Al:ZrO2, monoclinic P21/c, with Al on 6.25% of cation sites, compensating V_O on 1.56% and uncompensated V_O on 1.56% of O sites, stress-free, one quasi-random Zr30Al2O62 cell by r2SCAN meta-GGA (remark: not checked against measurements) → short lattice constant of the pseudocubic cell 5.153 Å, pseudocubic lattice parameter b_pc, with a_pc ≤ b_pc ≤ c_pc 5.182 Å, maximum pseudocubic lattice parameter 5.320 Å
HfO2(-111) (monoclinic, fluorinated surface, 18.3 F/nm²), ligand transfer F* + AlH(CH3)2 → H* + AlF(CH3)2, which hands H to a top Hf atom (originally bonded to 5 F and 3 O), 1.31 nm² cell by rev-vdW-DF2//r2SCAN+rVV10 (remark: r2SCAN+rVV10 missed its lab check on barriers; a lower path may exist; other bonds change too; the starting site has a lower form; the surface is metastable, as it has a lower form) → forward activation barrier starting from the adsorbed reactant 1.03 eV, apparent activation barrier relative to the separated reactants -0.47 eV, reverse activation barrier relative to the adsorbed products 1.73 eV, overall barrier including desorption (largest rise from any state to a later one) 2.06 eV
gas-phase dissociative ionization e⁻ + SiMe(OH)3 → SiMe(OH)2⁺ + OH + 2 e⁻ by B2GP-PLYP-D3(BJ)//ωB97X-D3(BJ) (remark: not checked against measurements) → thermochemical threshold E_th(0 K) 12.04 eV
Ru(EtCp) adsorbed on Ru/Si-terminated CsCl-type RuSi(110) by rev-vdW-DF2 → shortest Ru-Si distance (adsorbate Ru, surface Si) 2.38 Å, d_min(Ru_ads-Ru_surf) 2.49 Å, longest carbon-carbon bond length in the adsorbate 1.52 Å, maximum Ru–C bond distance in the adsorbate 2.27 Å
gaseous Se(SiMe3)Cl, name: chloro(trimethylsilyl)selenium by B2GP-PLYP-D3(BJ)//ωB97X-D3(BJ) (remark: not checked against measurements) → vertical ionisation energy (VIE) 8.61 eV, adiabatic ionization energy (AIE) 8.33 eV, electron affinity at the fixed neutral geometry 0.31 eV, adiabatic electron affinity (AEA) 1.76 eV, vertical detachment energy (VDE) of the anion 3.16 eV
In at the Cu(111)/β-Si3N4(0001) coincidence interface, substituting on the most compressed Cu site, one solute atom per 0.50 nm², matched at 9:1 surface cells, rotated by 0°, Si3N4 strained by -0.3% and -0.3% by r2SCAN meta-GGA (remark: not checked against measurements; an idealized interface, with no sites tried inside the Si3N4) → impurity segregation energy with respect to the substitutional position in bulk Cu (negative = attractive) 0.08 eV
Dy-doped rutile TiO2 with 2 Dy replacing Ti and 1 O vacancy per 12 formula units, lowest arrangement found, stress-free, space group P1, the ideal rutile cell's axes a ≤ b, single domain at 0 K and fixed strain by DFT-LDA (remark: the same calculation in r2SCAN+rVV10 missed its lab check; the rutile cell is partly reconstructed; the rutile cell can't hold a distortion that may lower it; the cell is polar, so this may be a frozen ferroelectric's response; undoped rutile TiO2 comes out much too soft) → ε_r along c between E = −1 and +1 MV/cm 124, polarization change ΔP from 0 to 1 MV/cm along the stiffer of the ±c directions 7.79 μC cm⁻², energy storage density at 1 MV/cm in the stiffer direction along the c axis 3.38 J/cm³, change in c-axis polarization on applying 1 MV/cm along c with the softer polarity 13.96 μC cm⁻², U_stored (E = 1 MV/cm, E ∥ c, softer polarity) 5.29 J/cm³
a-Al2O3 slab with 7.2 surface OH per nm², reaction O-H* + Ru(chd)(CO)3 → O-Ru(CO)3(chd·H)* (Ru(chd)(CO)3 = tricarbonyl(1,3-cyclohexadiene)ruthenium), 1.11 nm² cell by r2SCAN+rVV10 (remark: not checked against measurements; one patch of a glass that a learned potential made; the slab has a lower form) → ΔE_r for forming the adsorbed products from the non-interacting reactants 0.13 eV
gas-phase reaction Hf(CH3O)(MeCp)2(CH3) + SiH3OH → Hf(OSiH3)(CH3O)(MeCp)2 + CH4, second reactant: a molecular model of a lone silanol, in its smallest model; surface modeled: silica by r2SCAN-D4//ωB97X-D3(BJ) (remark: not checked against measurements) → enthalpy of reaction at 298 K -185.3 kJ/mol
Si(001) with an overlayer of SiO2, Si atom (bonded to 3 Si at 2.33 to 2.39 Å; 0.0 Å from the defect's centre; 0.7 Å into the Si from the interface) at a Si dangling bond (backed by three Si, a model of the Pb1 centre) (charge 0; spin moment 1 μB; 0.7 Å into the Si from the interface) in a stack by HSE06 hybrid DFT (remark: one small model of the interface) → ground-state Si partial charge from intrinsic atomic orbitals -0.12 e
baddeleyite (ZrO2), B_i, with the pure elements as reservoirs by rev-vdW-DF2 with HSE06 band edges (remark: a lower state may be missing; not checked against measurements) → formation energy ΔE_f with the Fermi level at the center of the bandgap -0.28 eV, most stable charge state with the Fermi level at midgap 3 e
sinoite (Si2ON2), Ar_i, with the pure elements as reservoirs by HSE06 hybrid DFT (remark: a lower state may be missing; not checked against measurements) → formation energy ΔE_f with the Fermi level at the center of the bandgap 2.63 eV, energy of formation for net charge 0 with the electron chemical potential at the VBM 2.63 eV
reaction SiH3SiHSiH3* → SiH3SiH* + SiH3* on Si/Ti-terminated C54-TiSi2(131) (axes a < b < c) by optB88-vdW//rev-vdW-DF2 (remark: not checked against measurements; an adsorbate has partly split) → ΔE of reaction with adsorbates at infinite separation -0.72 eV
ZrO2(-111) (monoclinic, fluorinated surface, 18.0 F/nm²), reaction ZrH2* + F* + SiH4(g) → ZrH3* + SiH3F(g) at a top Zr atom (originally bonded to already come out onto the surface, 6.4 Å from its site, and has 6 F), in a rebuilt form of the surface, 1.33 nm² cell by r2SCAN+rVV10 (remark: not checked against measurements; includes a rearrangement of the surface; the surface has many rebuilt forms, and lower ones may exist; the surface is metastable, as it has a lower form) → ligand-uptake reaction energy 0.64 eV
gas-phase dissociation Ir(C5Me5)(CO) → Ir(CO) + C5Me5 by ωB97M-V//ωB97X-D3(BJ) (remark: not checked against measurements; a ground state's spin is unsure) → D_0 3.27 eV
interstitial C at the asymmetric 22° grain boundary (10 -9 -1 7)/(5 -11 6 7) in hcp Ru, site ranked 3 of 101 from the most stable by a learned potential, 0.84 solute atoms per nm² by RPBE (remark: not checked against measurements) → segregation energy vs. lowest-energy bulk site in Ru (E_seg < 0: bound) -1.53 eV
bixbyite In2O3, Se_O by DD-RSH-CAM (remark: a further charge may be stable; the carriers may be the host's own; a charge may not be stable) → highest stable charge q 6 e
InGaZnO4 (amorphous, quench rate = 3 K/ps), Zn atom (bonded to 4 O; 3.16 Å from the defect) at an O vacancy holding one H (charge +1; as H on metal; the missing O was bonded to 2 Ga and 1 Zn; nearest metals Ga at 1.8 Å, Ga at 2.0 Å, Zn at 2.7 Å, Zn at 2.9 Å and Zn at 3.2 Å) by LAK on r2SCAN geometries (remark: such values missed their lab check; a learned potential made the glass) → zinc-67 quadrupolar coupling C_Q -18.9 MHz
TiPt8 (I4/mmm) by RPBE + Boltzmann transport (remark: the same calculation in r2SCAN missed its lab check) → ρ_a(295 K), phonon-limited 13.7 μΩ cm, electron-phonon resistivity at 295 K along [001] 12.1 μΩ cm, directionally averaged electron-phonon resistivity at 295 K 13.1 μΩ cm
gaseous MgH2⁻, doublet, anion of: magnesium dihydride by ωB97X-D3(BJ) (remark: the ion is at best metastable) → distance from central Mg to ligand H 1.787 Å, hydrogen–magnesium–hydrogen angle 124 deg
bare Mo(110) versus AlN(0001), with NH2 on three in four of the top Al atoms and NH3 on the rest, initial uptake of MoCl5 after the inhibitor butylphosphonic acid (100 Pa; a layer with a one-molecule gap in each cell wherever it stays), precursor at 10 Pa by transition-state theory on r2SCAN+rVV10 (no better than guessing on published processes) (remark: this method missed its lab check on sticking probabilities; first steps on ideal surfaces, not a film's selectivity; this approach missed its lab check on selectivity) → base-10 logarithm of the uptake rate on Mo(110) relative to AlN at 250 °C 3.2
process SiHF(SiH3)2 + H2O2 → H2O + SiF(OH)(SiH3)2 in the aqueous phase, undissociated molecules at 1 mol/L in pure water, no explicit solvent by ωB97M-V/SMD//B3LYP-D4 (remark: checked against only a few measurements) → reaction Gibbs energy Δ_rG at 25 °C -432.6 kJ/mol, electronic reaction energy -450.7 kJ/mol
an isolated pair of neutral Mo and Cd atoms, lowest electronic state found, relative to the separate atoms by scalar-relativistic r2SCAN (remark: not checked against measurements) → potential energy of interaction with the atoms 0.8 Å apart 575.8 eV, potential energy of interaction with the atoms 0.9 Å apart 347.7 eV, potential energy of interaction with the atoms 1 Å apart 218.4 eV, potential energy of interaction with the atoms 1.1 Å apart 141.8 eV, potential energy of interaction with the atoms 1.2 Å apart 94.43 eV, potential energy of interaction with the atoms 1.3 Å apart 64.16 eV
zinc-blende GaP (F-43m), interstitial P, charge +1, atom: P with 2 P at 2.19 Å and 1 Ga at 2.22 Å, part of the defect by HSE06 ΔSCF on r2SCAN geometries (remark: such values missed their lab check, which had only other elements) → ΔE_B(P 2p) relative to the perfect crystal 0.72 eV
Σ17(334)[1-10] STGB in fcc Ir by r2SCAN meta-GGA (remark: not checked against measurements) → separation work 4.09 J/m²
amorphous oxide of In and Ga in the atomic ratio 1:5, O atom (bonded to 1 In and 2 Ga; 3.88 Å from the defect) at interstitial H (charge -1; as a hydroxyl; nearest metals Ga at 2.5 Å, In at 2.6 Å, Ga at 2.7 Å, Ga at 3.0 Å and Ga at 3.1 Å) by HSE06 on r2SCAN geometries (remark: such values missed their lab check; a learned potential made the glass; metals trap two of the electrons, and in HSE06 such forms are almost never as stable as charge +1) → ¹⁷O NMR quadrupolar coupling parameter C_Q 6.39 MHz
Si(111) capped by a monolayer of H, one on each topmost Si, etch step Cl(g) → Cl (on the site's own Si), with the surface's Si-Si (the named bond) parted (the first reaction of Cl• near the Si-Si back bond of (*Si)2SiCl2; once the site has reacted with 1 HCl), 1.15 nm² cell by HSE06-D3(BJ)//r2SCAN+rVV10 (remark: this method missed its lab check on barriers; a barrierless path may exist; a structure isn't fully relaxed; another bond may react more easily; its electronic state is in doubt; semilocal DFT tends to lower or remove radicals' barriers; the etchant has already bound at the start; the path was followed in a higher electronic state; the saddle may be that of another motion) → activation energy from the initial state 0.47 eV
amorphous oxide with a metal composition of In:Ga:Zn = 3:1:2, O atom (bonded to 2 In, 1 Ga and 1 Zn at 1.80 to 2.28 Å), defect-free, quenched sample 6 by HSE06 on r2SCAN geometries (remark: such values missed their lab check; a learned potential made the glass) → ¹⁷O NMR quadrupolar coupling parameter C_Q -2.14 MHz
P21/c monoclinic phase of HfO2 with B dopants at 6.25% of cation sites and charge-neutralizing O vacancies at 1.56% of sites, stress-free, one quasi-random Hf30B2O63 cell by r2SCAN meta-GGA (remark: not checked against measurements) → ⟨ε_∞⟩ 4.40
cubic BAs, H_As, neutral, H relaxed off the site, 1e20 defects/cm³, 300 K, relaxation-time approximation by PBEsol (partly with r2SCAN force constants) + T-matrix and Boltzmann transport (remark: the same calculation in r2SCAN missed its lab check; from a small supercell, whose images affect the defect strongly) → phonon frequency at 50% cumulative lattice thermal conductivity 1.7 THz, phonon mean free path (MFP) at which cumulative κ reaches 50% of the total 690 nm
pristine Cu(111), reaction [C2H3O2]* + MoCl5 → Cl* + [C2H3O2]MoCl4* at a full inhibitor layer of acetic acid (bound by AcOH → C2H3O2* + ½ H2; 6.7 per nm²), 1.48 nm² cell by r2SCAN+rVV10 (remark: not checked against measurements; a higher saddle may lie on the way; an unconfirmed saddle) → ΔE_TS (vs. separated reactants) -0.19 eV
carbon interstitial at the asymmetric Σ33 grain boundary (-2 -13 5)/(-3 -3 2) in body-centered cubic molybdenum, 33.6° misorientation, site ranked 3 of 76 from the most stable by a learned potential, 0.72 solute atoms per nm² by r2SCAN meta-GGA → shortest C-Mo contact 2.06 Å, net atomic charge of the C solute from Bader analysis -1.55 e, Voronoi volume of the carbon solute atom 10.0 Å³